CuBaSi [P4/nmm] by PET-OMAD-S (machine-learned potential) -> ΔE_f -0.30 eV/atom
GaAlSb2 [I-42d] by GGA-PBEsol -> ΔE_f -0.12 eV/atom